First-principles data

r2SCAN+rVV10 predicts that the etch step (*Ge)(*Si)(*SiH)Ge(OH) + H2O(g) → (*Ge)(*Si)Ge(OH)2 + *SiH2 (H2O breaking the Ge-Si dimer bond) on Si0.5Ge0.5(100)-(2×1), with one H on each dimer atom (at the Ge that starts bonded to O at 1.81, Si at 2.40, Si at 2.48 and Ge at 2.45 Å, whose 2.48 Å bond breaks, 1.22 nm² cell) (remark: one random arrangement of the alloy) has a Ge-O distance at the transition state (a bond that the reaction forms) of 2.13 Å, a Si-H distance at the transition state (a bond that the reaction forms) of 2.31 Å, a scissile O–H bond length in the transition structure of 1.00 Å and a scissile Ge–Si bond length in the transition structure of 3.25 Å.